DFT results

PBEsol on HSE06 geometries gives the Mg–P complex (Mg_Si–P_Si) in beta-silicon nitride (charge +1, spin 1, about C1 symmetry, nucleus: Si with 4 N at 1.72 to 1.74 Å, 1.74 Å from the atom with the most spin) (remark: the isotropic part lacks core polarization) an isotropic ²⁹Si hyperfine coupling a of 10.8 MHz and an axial ²⁹Si hyperfine coupling b (A∥ = a + 2b) of -0.12 MHz.
rev-vdW-DF2 gives the fragmentation of adsorbed SiH3CH3 into adsorbed SiH2CH3 and one hydrogen adatom on the Si-terminated (112) face of tetragonal WSi2 with silicon predeposited at an areal density of 14.5 atoms/nm² (1.24 nm² cell) (remark: the surface itself rearranges; the layer rearranges into a lower form than its reference; the search may have missed a lower arrangement of the layer) a Si-H distance in the transition state (breaking bond) of 1.70 Å, a magnitude of the transition state's imaginary frequency (rigid slab) of 188 cm-1, a net Bader charge on the adsorbate in the transition state of -0.22 e and a zero-point correction to the forward barrier of -0.05 eV.